vdW-DF3-opt2 predicts that C2HfN2Ti3 (P4/mmm) has a density of states within about 0.4 eV of the Fermi energy of 0.320 states/eV per atom.

r²SCAN+SOC gives Ta substituting for Ti (site 1 of 7) in Ti13Nb3 (Amm2) (1 in 26) a density of states within about 0.4 eV of the Fermi energy of 1.310 states/eV per atom.

SG4 gives neutral V_Ti (next to 1 Al, 8 Ru and 5 Ti) in Al3Ni2Ru3Ti2 (P4mm) (supercell size: 40 atoms) a density of states within about 0.4 eV of the Fermi energy of 0.468 states/eV per atom.

r²SCAN+SOC predicts that Ta substituting for Y (3-fold site) in Y5Ir2Ga (Fmmm) (1 in 20) has a density of states within about 0.4 eV of the Fermi energy of 0.849 states/eV per atom.

MS-B86bl predicts that Hf_Ti (12-fold site) in Ga2PTi6 (P-62m) (site fraction 1/18) has a density of states within about 0.4 eV of the Fermi energy of 0.906 states/eV per atom.

r²SCAN+rVV10 predicts that Mn_Ni in FeNiSe4 (C2/m) (site fraction 1/6) has a density of states within about 0.4 eV of the Fermi energy of 0.530 states/eV per atom, a spin polarization near the Fermi level of -10.23 %, a total spin moment per cell of 16.47 μB and a maximum spin magnetic moment on a single atom of 3.280 μB.

PBEsol predicts that neutral H_i in CoCu2Pd9 (P4/mmm) (supercell size: 48 atoms) (remark: not the ground state) has a density of states within about 0.4 eV of the Fermi energy of 1.147 states/eV per atom, a spin polarization near the Fermi level of -27.05 % and a maximum spin magnetic moment on a single atom of 2.080 μB.

LDA predicts that a neutral Co vacancy in MgZrCo (Cmcm) (36-atom cell) has a density of states within about 0.4 eV of the Fermi energy of 0.734 states/eV per atom.

PBEsol predicts that neutral H_i in IrNbO9W (P3) (supercell size: 36 atoms) has a density of states within about 0.4 eV of the Fermi energy of 0.321 states/eV per atom.

r²SCAN+rVV10+SOC gives InGa3N2Sb2 (C2) a density of states within about 0.4 eV of the Fermi energy of 0.143 states/eV per atom.

PBEsol gives C3FeLa3 (Cmcm) a density of states within about 0.4 eV of the Fermi energy of 0.647 states/eV per atom, a spin polarization near the Fermi level of -0.34 % and a maximum spin magnetic moment on a single atom of 0.371 μB.

r2SCAN gives Si_Al (next to 8 Al, 1 Mo, 1 Ti and 2 W) in Al9MoTiW (Fmm2) (site fraction 1/27) a density of states within about 0.4 eV of the Fermi energy of 0.349 states/eV per atom.

MGGAC predicts that neutral Sc_Sn in MgSc2Sn2 (P4/mbm) (supercell size: 30 atoms) has a density of states within about 0.4 eV of the Fermi energy of 0.548 states/eV per atom.

r2SCAN predicts that neutral V_Y in La2O3Y (P-3m1) (supercell size: 24 atoms) has a density of states within about 0.4 eV of the Fermi energy of 0.364 states/eV per atom.

HSE06 gives VPd (Pnma) a density of states within about 0.4 eV of the Fermi energy of 0.843 states/eV per atom.

PBEsol predicts that Ag3Cd4Mg2Y3 (Imm2) has a density of states within about 0.4 eV of the Fermi energy of 0.427 states/eV per atom, a Voigt–Reuss–Hill shear modulus of 26.66 GPa, an E_VRH of 70.95 GPa, a highest phonon frequency at q = 0 for the cell used in the calculation of 247.1 cm^-1, an energy relative to the composition-weighted average of Mg2YAg and Cd2YAg in their F-43m forms of 7.318 meV atom⁻¹ and an isotropic Poisson ratio (VRH) of 0.331.